{"compound": "Nb5Te4 (110) (I4/m)/gallium oxide (01-12) (R-3c) junction", "method": "r²SCAN+rVV10", "remark": "this method failed a lab check: work of separation", "W_sep [J m-2]": 0.72}
{"compound": "Fd-3m Si(110) on F-43m AlSb(110)", "method": "r²SCAN+rVV10", "W_sep [J m-2]": 1.71, "shortest distance across the interface [angstrom]": 2.40, "dipole-induced potential shift at the interface [eV]": 0.44}
{"compound": "scandium monosulfide (100) (Fm-3m)/CaGeN2 (110) (I-42d) junction", "method": "r²SCAN+rVV10", "remark": "this method failed a lab check: work of separation", "W_sep [J m-2]": 1.91}
{"compound": "copper dialuminide (110) (I4/mcm)/aluminum arsenide (110) (F-43m) junction", "method": "r²SCAN+rVV10", "shortest distance across the interface [angstrom]": 2.39, "dipole-induced potential shift at the interface [eV]": -0.21}
{"compound": "Al0.375Ga0.625Sb/InAs on InAs(001)", "method": "HSE06 + SOC", "CBO (InAs − Al0.375Ga0.625Sb) [eV]": -1.224, "VBO (Al0.375Ga0.625Sb − InAs) [eV]": 0.459, "calculated Eg(Al0.375Ga0.625Sb) [eV]": 1.064, "calculated Eg(InAs) [eV]": 0.300}
{"compound": "O incorporated on the As sublattice at the AlAs-on-GaAs(001) interface", "system": "1.56×10¹⁴ cm⁻²", "method": "r2SCAN", "remark": "a nearly equal site gives another shift", "relative energy (As site in bulk-like GaAs vs. main interface site) [eV]": 1.02, "energy change on moving the impurity from the main interface site to the As site in the 7th atomic layer of GaAs [eV]": 1.02, "energy relative to the main interface site (As site, third atomic layer of GaAs) [eV]": 1.04, "impurity energy on the As sublattice in the first atomic plane of GaAs, referenced to the principal interfacial site [eV]": 0.07, "energy at the As site in the second atomic layer of AlAs relative to the main interface site [eV]": 0.00, "relative energy (As site in bulk-like AlAs vs. main interface site) [eV]": 0.03}
{"compound": "zirconium (10-11) (P63/mmc)/titanium dioxide (110) (P42/mnm) junction", "method": "r²SCAN+rVV10", "remark": "this method failed a lab check: work of separation", "W_sep [J m-2]": 3.57}
{"compound": "holmium (0001) (P63/mmc)/TiTc (110) (Pm-3m) junction", "method": "r²SCAN+rVV10", "W_sep [J m-2]": 3.55, "shortest distance across the interface [angstrom]": 2.87, "junction contact potential [eV]": -1.21}